Simulation summary

crystal, symmetry, system, functional, calculated band gap [eV]
VAlO3, R3c, spins alternating (0001) planes, HSEsol, 3.07
NiAuSn8, C222, -, LDA (VWN), 0.00